DFT results

* ordered In$_{0.5}$Ga$_{0.5}$S$_{0.25}$Se$_{0.75}$ (P3m1), (0001) in-plane biaxial strain of -1%: MACE-MPA-0+D3(BJ) (machine-learned potential) strain energy E$_s$ 1.673 meV per atom, average in-plane stress (tensile positive) -1.023 GPa
* 3R-gallium(II) selenide, (0001) in-plane biaxial strain of +2.4%: PET-OMAD-S+D3(BJ) (machine-learned potential) strain energy E$_s$ 8.951 meV per atom, average in-plane stress (tensile positive) 2.522 GPa
* Zn$_3$S$_2$Se (P3m1), (0001) in-plane biaxial strain of +2%: Stillinger-Weber (force field) strain energy E$_s$ 6.748 meV per atom, average in-plane stress (tensile positive) 2.611 GPa
* wurtzite boron nitride, uniaxial strain ∥ [0001]: +3%: non-SCC DFTB (tight binding) strain energy E$_s$ 10.81 meV per atom, uniaxial stress (tension positive) 16.91 GPa
* 2H-tin(IV) sulfide (P$\bar{3}$m1), under +3% shear between [11$\bar{2}$0] and [1$\bar{1}$00]: PBE+D3(BJ) strain energy E$_s$ 2.942 meV per atom, shear stress 1.398 GPa
* Co2P (Pnma), -1.5% uniaxial strain along [001]: GGA-PBEsol strain energy E$_s$ 2.238 meV per atom, uniaxial stress (tension positive) -4.552 GPa
* Ga$_5$InAs$_6$ (Pmm2), under +4.5% shear between [001] and [100]: MACE-MPA-0+D3(BJ) (machine-learned potential) strain energy E$_s$ 6.729 meV per atom, shear stress 2.008 GPa
* IGZO (R3m), +1.6% biaxial strain in (0001), no Poisson relaxation: PET-OMat-S+D3(BJ) (machine-learned potential) strain energy E$_s$ 6.574 meV per atom, average in-plane stress (tensile positive) 5.328 GPa
* zincblende zinc(II) selenide (F$\bar{4}$3m), (001) in-plane biaxial strain of -2%: RPBE strain energy E$_s$ 3.978 meV per atom, average in-plane stress (tensile positive) -1.289 GPa
* AlSc$_3$Zn$_2$O$_8$ (R$\bar{3}$m), (0001) in-plane biaxial strain of -1%: PET-MAD-S 1.6 (machine-learned potential) strain energy E$_s$ 2.514 meV per atom, average in-plane stress (tensile positive) -3.630 GPa
* MoWNb (P3m1), -3% biaxial strain in (0001), no Poisson relaxation: PET-OMat-S (machine-learned potential) strain energy E$_s$ 54.00 meV per atom, average in-plane stress (tensile positive) -18.82 GPa
* Ru4GeSi3 (R3), -1.5% uniaxial strain along [0001]: r²SCAN strain energy E$_s$ 3.318 meV per atom, uniaxial stress (tension positive) -5.279 GPa
* K2NiF4-type barium orthostannate, (110) in-plane biaxial strain of +3%: rigid-ion Morse (force field) strain energy E$_s$ 18.10 meV per atom, average in-plane stress (tensile positive) 5.528 GPa
* GeBiSbS$_4$ (R3m), +2% biaxial strain in (0001), no Poisson relaxation: LDA strain energy E$_s$ 7.438 meV per atom, average in-plane stress (tensile positive) 2.596 GPa
* KNaGeF6 (F-43m), -1.5% biaxial strain in the (001) plane: GGA-PBEsol strain energy E$_s$ 2.467 meV per atom, average in-plane stress (tensile positive) -1.396 GPa
* Cu$_{10}$ScSr (P6/mmm), uniaxial strain ∥ [0001]: -3%: PET-OMat-S (machine-learned potential) strain energy E$_s$ 5.317 meV per atom, uniaxial stress (tension positive) -3.771 GPa
* rutile vanadium dioxide, (001) in-plane biaxial strain of +1%: PET-OMAD-S (machine-learned potential) strain energy E$_s$ 2.532 meV per atom, average in-plane stress (tensile positive) 4.327 GPa
* NbFeLiO$_4$ (Imma), uniaxial strain ∥ [100]: -1.2%: PET-OMat-S (machine-learned potential) strain energy E$_s$ 0.482 meV per atom, uniaxial stress (tension positive) -1.089 GPa
* ZrTiSe4, sheet, +2% biaxial strain in its plane: GGA-PBEsol (remark: doubtful) strain energy E$_s$ 6.449 meV per atom
* VTiO$_4$ (I$\bar{4}$m2), +3.6% biaxial strain in (001), no Poisson relaxation: PET-OMat-S (machine-learned potential) strain energy E$_s$ 35.77 meV per atom, average in-plane stress (tensile positive) 12.41 GPa
* Ga8Se5S3 (Cm), -3.6% biaxial strain in the (100) plane: r2SCAN+D3(BJ) (remark: doubtful) strain energy E$_s$ 28.23 meV per atom
* cerium antimonide (Fm$\bar{3}$m), (001) in-plane biaxial strain of -2%: SevenNet-0 (machine-learned potential) strain energy E$_s$ 11.70 meV per atom, average in-plane stress (tensile positive) -3.051 GPa
* PbCa$_2$F$_6$ (P$\bar{3}$m1), (11$\bar{2}$0) in-plane biaxial strain of +1%: SevenNet-0 (machine-learned potential) strain energy E$_s$ 0.949 meV per atom, average in-plane stress (tensile positive) 0.984 GPa
* t-tellurium, uniaxial strain ∥ [1$\bar{1}$00]: +1.2%: GGA-PBE strain energy E$_s$ 0.237 meV per atom, uniaxial stress (tension positive) 0.199 GPa